Simulation summary

We ran r²SCAN+rVV10 on the reaction RuO4 → RuO3* + O* (dissociative adsorption) on unpassivated TiN(100) surface (A = 1.16 nm² per surface cell) (remark: other bonds change too; the saddle covers only a later part of the step) and found that its TS bond length of the Ru–O bond that is cleaved is 2.87 Å and its lower bound on the size of the imaginary frequency along the reaction coordinate at the TS is 157 cm⁻¹.

We ran transition-state theory on optB88-vdW//r²SCAN+rVV10 on the reaction O-H* + Hf(MeCp)2Me2 → O-Hf(MeCp)2Me* + CH4 (Hf(MeCp)2Me2 = dimethylbis(methylcyclopentadienyl)hafnium) on β-Si₃N₄(0001) with 6.0 × 10¹⁴ cm⁻² OH and 6.0 × 10¹⁴ cm⁻² NH (surface cell area 1.50 nm², p = 10 Pa) (remark: not checked against measurements; the slab has a lower form) and found that its Arrhenius desorption energy E_des of the gaseous product, T = 250 °C is 0.11 eV and its common logarithm of k_des in s⁻¹ for the volatile product at 250 °C is 11.8.